At the TM level, TaNb₂SiGe (Cmmm) (superlattice with 2/2 periodicity) shows a computed energy band gap of 0.0 eV. According to HSE12, MnCoFe₆Pd₂Ni₂ (Pm) (superlattice with 1/1 periodicity) has a computed energy band gap of 0.0 eV.